Calculations on Rb9Mn2Sb2Cl7 (space group I4/mmm) with r²SCAN+rVV10 yield a magnetic moment of 0.0 μB/atom. Calculations on Sr2Pd2Al (space group I4/mmm) with r2SCAN meta-GGA yield a calculated band gap of 0.0 eV. With r2SCAN meta-GGA, we obtain for Gd₃Au₂In (space group P-3m1, no. 164) a magnetic moment of 0.0 μB/atom. Calculations on Li2MnO2 (space group I212121) with r2SCAN meta-GGA yield a largest atomic moment of 3.75 μB, a magnetisation of 0.00 T and a lead of parallel spins over the best other order of -276.7 meV per magnetic atom.